DFT results

According to HSE06, the H interstitial near the SiO$_{2}$/4H-SiC(1$\bar{1}$00) interface (on the a-SiO$_{2}$ side, 5.6 Å from interface 2, bonds to O: 1 at charge +1, 1 at charge -1) (remark: one site in one model; a metastable level; the H stays a proton, with its electrons on the stack's own atoms; this method missed its lab check) has a (+1/0) charge transition level above the VBM of 4H-SiC of 2.78 eV, an ε(+1/0) relative to the conduction band minimum of 4H-SiC, measured downward of 0.35 eV, a (+1/0) charge transition level above the VBM of amorphous SiO$_{2}$ of 5.13 eV and a trap depth below the conduction band of amorphous SiO$_{2}$, +1/0 transition of 2.35 eV.